1. ZrAgGa2 [P4/mmm]: DFT (LDA) (remark: doubtful) mean Fermi speed 6.191 10⁵ m/s
2. MgPtPd₂ [No. 123]: DFT-PBEsol (remark: doubtful) mean Fermi speed 3.530 10⁵ m/s
3. RuCuAl₂ [No. 160], on the lattice of AgCuAl2: DFT-r2SCAN (remark: doubtful) mean Fermi speed 4.971 10⁵ m/s
4. Cu3Au-type TiPt₃: DFT-r2SCAN mean Fermi speed 2.656 10⁵ m/s
5. Ru₂InSn [No. 123]: LAK (remark: doubtful) mean Fermi speed 6.996 10⁵ m/s
6. Pd₃Au [No. 25]: DFT-PBEsol (remark: doubtful) mean Fermi speed 2.223 10⁵ m/s
7. HgHf2Ti [P4/mmm]: WC mean Fermi speed 2.845 10⁵ m/s
8. scandium polonide [No. 194]: DFT-r2SCAN (remark: doubtful) mean Fermi speed 2.310 10⁵ m/s
9. Rh [P63/mmc]: DFT-r2SCAN (remark: doubtful) mean Fermi speed 4.158 10⁵ m/s
10. Y₂RuNi [No. 123]: r2SCAN+rVV10 (remark: doubtful) mean Fermi speed 4.545 10⁵ m/s
11. MoNi2Al [P4/mmm]: BEEF-vdW (remark: doubtful) mean Fermi speed 3.346 10⁵ m/s
12. MoGeO₂ [No. 166], -2% uniaxial strain along [11-20]: WC mean Fermi speed 6.128 10⁵ m/s